Simulation summary

## silver chromium diselenide (space group No. 160)
DFT (r2SCAN) results
electron band mass: 0.53 m₀

## NbNi$_{6}$In (space group No. 123)
DFT (r2SCAN) results
lightness in the CIE L*a*b* color space: 83
CIELAB a*: 3
b*: 2
chroma in the CIE L*a*b* colour space: 4

## Cs$_{2}$UNp$_{2}$Se$_{6}$ (space group No. 12)
r²SCAN+rVV10 results
d$_{NN}$(U–Se): 2.86 Å
d$_{NN}$(Np–Se): 2.93 Å
d$_{NN}$(Cs–Se): 3.61 Å

## promethium sesquioxide (space group No. 12)
hybrid DFT (HSE06) results
remark: 4f levels left out
calculated direct gap E$_{g}$^dir: 5.32 eV

## Fe$_{2}$ZnGa (space group No. 123)
DFT (r2SCAN) results
d ln M/d ln V: 0.65
inverse volume compressibility: 138 GPa

## YMnFeSi$_{2}$ (space group No. 119)
DFT (r2SCAN) results
volume per atom: 15.9 Å³/atom

## Ba4Ga6O12S (space group I-43m)
DFT (r2SCAN) results
K/G: 2.98
longitudinal wave speed c$_{L}$: 5.12 km/s
transverse sound velocity: 2.47 km/s
mean sound speed: 2.77 km/s
Θ$_{D}$: 304 K
minimum phonon thermal conductivity: 0.76 W/(m K)

## Rb$_{5}$SbO$_{5}$ (space group No. 5)
DFT (r2SCAN) results
slope of E$_{g}$ versus pressure: 196 meV/GPa
calculated volume deformation potential of the band gap a$_{V}$: -5.60 eV
calculated V(∂E$_{g}$^dir/∂V): -5.55 eV
inverse volume compressibility: 28.5 GPa

## LaPdAuSn (space group No. 186)
DFT (r2SCAN) results
interband ε$_{2}$ at 0.5 eV: 85
interband ε$_{2}$ at 0.75 eV: 32
interband ε$_{2}$ at 1 eV: 16
interband ε$_{2}$ at 1.25 eV: 9.9
interband ε$_{2}$ at 1.5 eV: 10
interband ε$_{2}$ at 2 eV: 11

## rhombohedral BiAlO3 (space group R3c)
r²SCAN shifted to the HSE06 gap + SOC results
direct absorption onset at α = 1 μm⁻¹: 3.71 eV
calculated absorption edge offset above E$_{g}$: 0.00 eV
direct absorption onset at α = 10 μm⁻¹: 3.96 eV
α at 589 nm (direct transitions only): 0.00 per μm
ideal solar cell efficiency for a 0.5 μm thick absorber with direct absorption only: 0.5 %

## C10H12F2O2S (space group P21)
r²SCAN+rVV10 results
bulk modulus B: 13 GPa

## TaNb2W (space group Fm-3m)
DFT (r2SCAN) results
R at λ = 450 nm: 52 %
R at λ = 550 nm: 54 %
R at λ = 633 nm: 54 %
R at λ = 650 nm: 54 %